Formula & Space group & Case & Theory & net magnetization [μ_B/atom] \\
\hline
tetragonal lanthanum vanadium nickel phosphide (LaVNiP₂) & I4̄m2 & (100) surface, d_slab = 7.6 Å & vdW-DF & 0.38 \\
trigonal rubidium plutonium chloride (Rb₂PuCl₆) & P3̄m1 & (101̄0) surface, d_slab = 12.5 Å & PBEsol & 0.44 \\
Ni2SiO4 & Fd-3m & - & PBEsol+U & 0.57 \\
tetragonal V₂CrCo intermetallic & P4/mmm & - & PBEsol & 0.21 \\